First-principles data

PBEsol predicts that orthorhombic MgCdZn$_2$O$_4$ (space group Amm2) has a mean distance from Cd to its 4 nearest neighbours of 2.165 Å. PBE gives orthorhombic Zn$_2$Cd$_2$S$_3$Se (space group Amm2) a mean distance from Cd to its 4 nearest neighbours of 2.578 Å. r2SCAN predicts that MgCd3O4 (space group Pm) has a mean distance from Cd to its 4 nearest neighbours of 2.200 Å. r2SCAN gives triclinic ZnCd$_3$Ge$_2$Si$_2$O$_{12}$ (space group P1) a mean distance from Cd to its 4 nearest neighbours of 2.268 Å. PBE gives MgCd5Te5Se (space group Cm) a mean distance from Cd to its 4 nearest neighbours of 2.838 Å and a mean distance from Mg to its 4 nearest neighbours of 2.779 Å. r2SCAN predicts that monoclinic Cd$_2$Hg$_3$ZnSe$_3$Te$_3$ (space group Cm) has a mean distance from Cd to its 4 nearest neighbours of 2.721 Å and a mean distance from Hg to its 4 nearest neighbours of 2.768 Å.